Simulation summary

formula, system, theory, remark, log10 of the rate of passage through the TS in s⁻¹ per free site from the gas-phase reactant at 1 Torr and 25 °C, log10 of the rate of passage through the TS in s⁻¹ per free site from the gas-phase reactant at 1 Torr and 250 °C, log10 of the rate of passage through the TS in s⁻¹ per free site from the gas-phase reactant at 1 Torr and 600 °C
"α-cristobalite SiO2 (101) slab, NH2 coverage 4.9 nm⁻²", "etch step (*O)2SiF2 + H2O(g) → (*O)SiF2(OH) + *OH (H2O breaking the Si-O back bond; once the site has reacted with 1 HF), simulation cell of 1.63 nm²", transition-state theory on RPBE//r2SCAN+rVV10, "r2SCAN+rVV10 missed its lab check on barriers; the surface is metastable, as it has a lower form", -21.6, -11.7, -6.3